Simulation summary

crystal & system & functional & remark & result \\
\hline
polar orthorhombic Hf$_{0.5}$Zr$_{0.5}$O$_{2}$(001) thin film (space group Pca2_1) with silicon-terminated CoSi$_{2}$(001) top and bottom electrodes shorted together & 8 cation planes thick, ordered alloy, fluorite-type CoSi2 strained to fit the film, abrupt single-domain model, polarization counted from cubic fluorite, with 1/2 F added for each outermost cation at its top interface, polarized toward the top interface & r2SCAN+rVV10 & the same calculation in HSE06 missed its lab check; the electrode is strained by up to 5.1% & Φ$_{n}$ (P pointing away from the interface) 1.54 eV; Φ$_{n}$ (P pointing toward the interface) 1.52 eV; hole barrier height for polarization directed away from the interface 3.05 eV; hole Schottky barrier height with polarization pointing toward the interface 3.07 eV \\
a shorted capacitor of tetragonal (P4mm) PbZr0.5Ti0.5O3 (001) between VN(001) electrodes & 17 cation planes thick, ending in (Zr,Ti)O2, ordered alloy, rock-salt VN strained to fit the film, abrupt single-domain model & PBEsol on r2SCAN+rVV10 geometries & the same calculation in HSE06 missed its lab check; sensitive to spin; carriers spilled into the film in r2SCAN+rVV10, so barriers and fields reflect a pinned band edge, not the interface & Φ$_{n}$ (P pointing away from the interface) 0.37 eV; Φ$_{n}$ (P pointing toward the interface) -0.29 eV; hole barrier height for polarization directed away from the interface 2.03 eV; hole Schottky barrier height with polarization pointing toward the interface 2.69 eV \\
ferroelectric orthorhombic (Pca2_1) Hf$_{0.5}$Zr$_{0.5}$O$_{2}$ (001) film sandwiched between short-circuited SrO-terminated SrVO$_{3}$(001) electrodes & 8 cation planes thick, ordered alloy, cubic perovskite SrVO3 strained to fit the film, abrupt single-domain model, polarization counted from cubic fluorite & PBEsol in Quantum ESPRESSO on r2SCAN+rVV10 geometries & the same calculation in HSE06 missed its lab check; the electrode is strained by up to 6.8%; sensitive to spin & Φ$_{n}$ (P pointing away from the interface) 1.29 eV; Φ$_{n}$ (P pointing toward the interface) 2.02 eV; hole barrier height for polarization directed away from the interface 2.76 eV; hole Schottky barrier height with polarization pointing toward the interface 2.03 eV \\
shorted PbTiO$_{3}$-based FeCAP (P4mm phase, (001) orientation) with Al(001) electrodes & 16 cation planes thick, ending in TiO$_{2}$ below and PbO above, fcc Al strained to fit the film, abrupt single-domain model, polarized away from the top interface & r2SCAN+rVV10 & the same calculation in HSE06 missed its lab check; an electrode reconstructed; sensitive to the k-mesh; carriers spilled into the film in r2SCAN+rVV10, so barriers and fields reflect a pinned band edge, not the interface & Φ$_{n}$ (P pointing away from the interface) 0.26 eV; Φ$_{n}$ (P pointing toward the interface) -0.52 eV; hole barrier height for polarization directed away from the interface 1.69 eV; hole Schottky barrier height with polarization pointing toward the interface 2.47 eV \\
a shorted capacitor of polar (Pca21) ZrO2 (001) between Ti-ended TiN(111) electrodes & 8 cation planes thick, rock-salt TiN strained to fit the film, abrupt single-domain model, polarization counted from cubic fluorite, with 1/2 O added and 1/2 H added for each outermost cation at its top interface, polarized toward the top interface & HSE06 band edges on the r2SCAN+rVV10 line-up & this method missed its lab check & Φ$_{n}$ (P pointing away from the interface) 1.28 eV; Φ$_{n}$ (P pointing toward the interface) 1.09 eV; hole barrier height for polarization directed away from the interface 4.31 eV; hole Schottky barrier height with polarization pointing toward the interface 4.50 eV \\
Pt(110)/Hf$_{0.5}$Zr$_{0.5}$O$_{2}$(100)/Pt(110) heterostructure in short circuit with Hf$_{0.5}$Zr$_{0.5}$O$_{2}$ in the P42/nmc phase & 8 cation planes thick, ordered alloy, clamped to the polar phase's lattice, pseudocubic indices, fourfold axis in the plane along the polar phase's long axis, fcc Pt strained to fit the film, abrupt single-domain model & RPBE on r2SCAN+rVV10 geometries & the same calculation in HSE06 missed its lab check; the electrode is strained by up to 5.7%; an electrode reconstructed & mean electron SBH of the two contacts 1.96 eV; mean Schottky barrier for holes at the two interfaces 2.31 eV \\
a shorted capacitor of polar (Pca21) Hf0.5Zr0.5O2 (001) between Ti-ended TiN(111) electrodes & 8 cation planes thick, ordered alloy, rock-salt TiN strained to fit the film, abrupt single-domain model, polarization counted from cubic fluorite, with Y in place of all the outermost cations and 1/2 O removed for each outermost cation at its top interface, polarized toward the top interface & PBEsol on r2SCAN+rVV10 geometries & the same calculation in HSE06 missed its lab check & Φ$_{n}$ (P pointing away from the interface) 0.68 eV; Φ$_{n}$ (P pointing toward the interface) 0.45 eV; hole barrier height for polarization directed away from the interface 3.34 eV; hole Schottky barrier height with polarization pointing toward the interface 3.58 eV \\
wurtzite Al$_{0.67}$Sc$_{0.33}$N(0001) capacitor with short-circuited Mo(110) electrodes & 8 cation planes thick, ordered alloy with zigzag chains of the rarer cation, bcc Mo strained to fit the film, abrupt single-domain model, with 1/3 N removed for each outermost cation at its top interface, polarized toward the top interface & r2SCAN+rVV10 & the same calculation in HSE06 missed its lab check & Φ$_{n}$ (P pointing away from the interface) 1.08 eV; Φ$_{n}$ (P pointing toward the interface) 1.02 eV; hole barrier height for polarization directed away from the interface 2.23 eV; hole Schottky barrier height with polarization pointing toward the interface 2.29 eV \\
a shorted capacitor of wurtzite AlN (0001) between Pt(111) electrodes & 8 cation planes thick, fcc Pt strained to fit the film, abrupt single-domain model, with 1 N added for each outermost cation at its top interface, polarized toward the top interface & HSE06 band edges on the r2SCAN+rVV10 line-up & this method missed its lab check; an electrode reconstructed & Φ$_{n}$ (P pointing away from the interface) 3.52 eV; Φ$_{n}$ (P pointing toward the interface) 2.39 eV; hole barrier height for polarization directed away from the interface 2.11 eV; hole Schottky barrier height with polarization pointing toward the interface 3.25 eV \\
FE ZrO$_{2}$(111) (Pca2_1) between (111)-oriented palladium plates with no voltage across them & 6-cation-layer monodomain film, abrupt interfaces, face-centered cubic palladium strained to match, cubic fluorite as the polarization reference & TASK on r2SCAN+rVV10 geometries & the same calculation in HSE06 missed its lab check & Φ$_{n}$ (P pointing away from the interface) 2.54 eV; Φ$_{n}$ (P pointing toward the interface) 2.37 eV; hole barrier height for polarization directed away from the interface 2.56 eV; hole Schottky barrier height with polarization pointing toward the interface 2.72 eV \\
a shorted capacitor of polar (Pca21) Hf0.5Zr0.5O2 (001) on Ti-ended TiN(111) and under Pd(111) & 8 cation planes thick, ordered alloy, rock-salt TiN and fcc Pd strained to fit the film, abrupt single-domain model, polarization counted from cubic fluorite, polarized away from the top interface & spin-polarized r2SCAN+rVV10 on geometries relaxed without spin & the same calculation in HSE06 missed its lab check; the top electrode is strained by up to 5.4%; the film became distorted at an interface & Φ$_{n}$ (P pointing away from the interface) 2.11 eV; Φ$_{n}$ (P pointing toward the interface) 0.44 eV; hole barrier height for polarization directed away from the interface 2.44 eV; hole Schottky barrier height with polarization pointing toward the interface 4.11 eV \\
tetragonal P4mm BaTiO$_{3}$ (001) grown on a SrO-terminated SrRuO$_{3}$(001) bottom electrode and capped with an Ag(001) top electrode, in short circuit & thickness 17 cation planes, TiO$_{2}$ ending, SrRuO$_{3}$ (cubic perovskite) and Ag (fcc) strained to fit the film, abrupt monodomain, downward polarization reached by spontaneous reversal of an initially upward one & LDA on r2SCAN+rVV10 geometries & the same calculation in HSE06 missed its lab check; sensitive to spin; carriers spilled into the film in r2SCAN+rVV10, so barriers and fields reflect a pinned band edge, not the interface & Φ$_{n}$ (P pointing away from the interface) -0.07 eV; Φ$_{n}$ (P pointing toward the interface) 0.00 eV; hole barrier height for polarization directed away from the interface 1.85 eV; hole Schottky barrier height with polarization pointing toward the interface 1.78 eV \\
shorted metal-ferroelectric-metal structure of Pca2_1 Hf$_{0.5}$Zr$_{0.5}$O$_{2}$(001) with Ti(0001) as top and bottom electrodes & ordered alloy, 8 cation layers thick, Ti (hcp) strained to the film's in-plane lattice, single-domain state, abrupt interfaces, polarization zero at cubic fluorite & PBEsol with a finer k-mesh on r2SCAN+rVV10 geometries & the same calculation in HSE06 missed its lab check; the film became distorted at an interface & Φ$_{n}$ (P pointing away from the interface) 0.83 eV; Φ$_{n}$ (P pointing toward the interface) 0.36 eV; hole barrier height for polarization directed away from the interface 3.18 eV; hole Schottky barrier height with polarization pointing toward the interface 3.65 eV \\
shorted capacitor of monoclinic (P21/c) Hf0.5Zr0.5O2 (001) between Ni(001) electrodes & 8 cation planes thick, ordered alloy, clamped to the polar phase's lattice, twofold axis a along the polar phase's long axis, fcc Ni strained to fit the film, abrupt single-domain model & r2SCAN+rVV10 & the same calculation in HSE06 missed its lab check & mean electron SBH of the two contacts 1.22 eV; mean Schottky barrier for holes at the two interfaces 3.13 eV \\
TiN/Al$_{0.67}$Sc$_{0.33}$N/TiN stack in short circuit ((0001)-oriented wurtzite film, Ti-terminated (111) electrodes) & 8 cation planes thick, ordered alloy with zigzag chains of the rarer cation, rock-salt TiN strained to fit the film, abrupt single-domain model, with Hf in place of all the outermost cations at its top interface, polarized toward the top interface & TASK on r2SCAN+rVV10 geometries & the same calculation in HSE06 missed its lab check; the electrode is strained by up to 5.6% & Φ$_{n}$ (P pointing away from the interface) 0.74 eV; Φ$_{n}$ (P pointing toward the interface) 1.20 eV; hole barrier height for polarization directed away from the interface 3.15 eV; hole Schottky barrier height with polarization pointing toward the interface 2.69 eV \\
Rh(110)/HfO$_{2}$(100)/Rh(110) heterostructure in short circuit with HfO$_{2}$ in the P42/nmc phase & 8 cation planes, film clamped to the polar phase's lattice, pseudocubic indices, fourfold axis in-plane along the polar phase's long axis, fcc Rh strained to the film, abrupt single-domain model & RPBE on r2SCAN+rVV10 geometries & the same calculation in HSE06 missed its lab check & mean electron SBH of the two contacts 2.11 eV; mean Schottky barrier for holes at the two interfaces 2.70 eV \\
a shorted capacitor of tetragonal (P42/nmc) ZrO2 (100) between Ni(001) electrodes & 8 cation planes thick, clamped to the polar phase's lattice, pseudocubic indices, fourfold axis in the plane along the polar phase's long axis, fcc Ni strained to fit the film, abrupt single-domain model & PBEsol with a finer k-mesh on r2SCAN+rVV10 geometries & the same calculation in HSE06 missed its lab check & mean electron SBH of the two contacts 0.88 eV; mean Schottky barrier for holes at the two interfaces 3.17 eV \\
shorted BaTiO$_{3}$-based FeCAP (P4mm phase, (001) orientation) with Pt(001) electrodes & 17 cation layers, BaO-terminated, -3% biaxial strain, fcc Pt strained to match the film, abrupt interfaces, single domain & LDA on r2SCAN+rVV10 geometries & the same calculation in HSE06 missed its lab check & Φ$_{n}$ (P pointing away from the interface) 0.30 eV; Φ$_{n}$ (P pointing toward the interface) 0.55 eV; hole barrier height for polarization directed away from the interface 1.53 eV; hole Schottky barrier height with polarization pointing toward the interface 1.28 eV \\
t-KNbO$_{3}$(001) (space group P4mm) between TiN(001) electrodes in short circuit & 16 cation planes thick, ending in NbO2 below and KO above, rock-salt TiN strained to fit the film, started as one domain, polarized toward the top interface, polarity named as it started & PBEsol on r2SCAN+rVV10 geometries & the same calculation in HSE06 missed its lab check; the electrode is strained by up to 6.0%; the film split into two opposed domains, so its polarization and field are only means; carriers spilled into the film in r2SCAN+rVV10, so barriers and fields reflect a pinned band edge, not the interface; rough, as the potential in the film isn't linear & Φ$_{n}$ (P pointing away from the interface) -0.34 eV; Φ$_{n}$ (P pointing toward the interface) -0.65 eV; hole barrier height for polarization directed away from the interface 1.83 eV; hole Schottky barrier height with polarization pointing toward the interface 2.14 eV \\
shorted KNbO$_{3}$-based FeCAP (P4mm phase, (001) orientation) with Pt(001) electrodes & thickness 16 cation planes, terminated by NbO$_{2}$ at the lower and KO at the upper interface, face-centered cubic platinum strained to match the film, abrupt junctions, single domain, P spontaneously reversed to point to the top electrode & PBEsol with a finer k-mesh on r2SCAN+rVV10 geometries & the same calculation in HSE06 missed its lab check; a band edge is near the Fermi level in r2SCAN+rVV10, so carriers may spill into the film & Φ$_{n}$ (P pointing away from the interface) -0.01 eV; Φ$_{n}$ (P pointing toward the interface) 0.03 eV; hole barrier height for polarization directed away from the interface 1.57 eV; hole Schottky barrier height with polarization pointing toward the interface 1.52 eV \\
metal–ferroelectric–metal stack (Pca2_1 Hf$_{0.5}$Zr$_{0.5}$O$_{2}$ (001) film, HfN (001) electrodes, short-circuited) & film thickness 8 cation planes, ordered cation arrangement, misfit strain taken up by rock-salt HfN, sharp interfaces, no domain walls, P measured from cubic fluorite & r2SCAN+rVV10 & the same calculation in HSE06 missed its lab check; the film became distorted at an interface & Φ$_{n}$ (P pointing away from the interface) 1.97 eV; Φ$_{n}$ (P pointing toward the interface) 0.98 eV; hole barrier height for polarization directed away from the interface 2.63 eV; hole Schottky barrier height with polarization pointing toward the interface 3.62 eV \\
VN/Ga$_{0.67}$Sc$_{0.33}$N/VN stack in short circuit ((0001)-oriented wurtzite film, N-terminated (111) electrodes) & ferroelectric: 8 cation layers, single domain, ordering: zigzag minority-cation chains, electrodes: rock-salt VN strained to the ferroelectric, interfaces: abrupt & HSE06 band edges on the r2SCAN+rVV10 line-up & this method missed its lab check; an electrode reconstructed & Φ$_{n}$ (P pointing away from the interface) 2.95 eV; Φ$_{n}$ (P pointing toward the interface) 2.59 eV; hole barrier height for polarization directed away from the interface 1.34 eV; hole Schottky barrier height with polarization pointing toward the interface 1.69 eV \\
a shorted capacitor of polar (Pca21) Hf0.5Zr0.5O2 (001) between RuAl(110) electrodes & 8 cation planes thick, ordered alloy, CsCl-type RuAl strained to fit the film, abrupt single-domain model, polarization counted from cubic fluorite, with 1/2 F added for each outermost cation at its top interface, polarized toward the top interface & PBEsol with a finer k-mesh on r2SCAN+rVV10 geometries & the same calculation in HSE06 missed its lab check & Φ$_{n}$ (P pointing away from the interface) 1.45 eV; Φ$_{n}$ (P pointing toward the interface) 1.89 eV; hole barrier height for polarization directed away from the interface 2.59 eV; hole Schottky barrier height with polarization pointing toward the interface 2.14 eV \\
a shorted capacitor of tetragonal (P4mm) PbTiO3 (001) on SrO-ended SrRuO3(001) and under Au(001) & 17 cation planes thick, ending in TiO2, cubic perovskite SrRuO3 and fcc Au strained to fit the film, abrupt single-domain model, polarized away from the top interface, reached by spontaneous reversal from the opposite polarity & PBEsol on r2SCAN+rVV10 geometries & the same calculation in HSE06 missed its lab check; the top electrode is strained by up to 5.7%; sensitive to the k-mesh; carriers spilled into the film in r2SCAN+rVV10, so barriers and fields reflect a pinned band edge, not the interface & Φ$_{n}$ (P pointing away from the interface) 0.79 eV; Φ$_{n}$ (P pointing toward the interface) -0.30 eV; hole barrier height for polarization directed away from the interface 0.82 eV; hole Schottky barrier height with polarization pointing toward the interface 1.91 eV \\